DFT results

formula  case  functional  remark  isotropic ⁶⁹Ga hyperfine coupling a [MHz]  axial ⁶⁹Ga hyperfine coupling b (A∥ = a + 2b) [MHz]
hexagonal gallium nitride  nearest-neighbor Ca_Ga–V_N pair, charge +1, spin 1/2, about Cs symmetry, nucleus: Ga with 3 N at 1.88 to 1.89 Å, 3.61 Å from the atom with the most spin  PBEsol on HSE06 geometries  rough, as it's sensitive to the k-mesh; the isotropic part lacks core polarization  12.7  21.3